crystal  symmetry  system  method  remark  result  expt.
LiGaO2  Pna21  (100) surface, 5.4 Å film  PBEsol  -  average nearest-neighbour interatomic distance 1.807 Å; film thickness (nucleus to nucleus) 3.190 Å; closest atom–atom distance 1.803 Å  -
IGZO (InGaZnO$_{4}$)  No. 160  -  LDA  -  volume 11.3 Å^3/atom  -
K2AuAs  Cmcm  -  PET-OMAD-S+D3(BJ) (machine-learned potential)  -  volume 26.2 Å^3/atom  -
Al$_{6}$PSb$_{5}$  No. 6  -  RPBE  -  calculated energy band gap 0.69 eV  -
GaInSb$_{2}$  No. 8  -  rev-vdW-DF2  -  calculated energy band gap 0.00 eV  Ga0.5In0.5Sb (alloy, F-43m): band gap = 0.34 eV
hafnium digermanide (HfGe$_{2}$)  No. 63  (010) surface, 7.4 Å thick  CHGNet 0.3.0 (machine-learned potential)  -  surface energy per unit area 0.65 J m-2  -
As2S3  P-1  sheet, 1 layer  PBEsol+D3(BJ)  -  hole conductivity effective mass (directional harmonic mean) 1.091 m_0  -
ScH$_{2}$Cl  No. 191  -  PBE  -  volume 13.6 Å^3/atom  -
RuIr$_{2}$Si$_{6}$  No. 164  point defect Ru$_\text{Si}^{0}$ (next to 4 Ir), 36 atoms/cell  PBEsol  -  electronic density of states near the Fermi level (within about 0.4 eV) 0.438 states/eV per atom  -
PtNi2Cu2Al5  P3m1  -  LDA  -  unit cell dimension a 3.973 Å; c-axis lattice parameter 10.05 Å  -
Si3CGe2  P3m1  under +2.25% of biaxial strain in the (0001) plane (on the ordered crystal's own axes)  PW91  -  electronic density of states near the Fermi level (within about 0.4 eV) 0.113 states/eV per atom  -
MoW$_{3}$S$_{8}$  No. 44  point defect Vac$_\text{S}^{0}$ (site 1 of 4), 24-atom cell, chemical potentials of the pure elements  LDA  doubtful: it includes the strain energy of another functional's geometry  defect formation enthalpy ΔH$_{f}$ 4.02 eV  -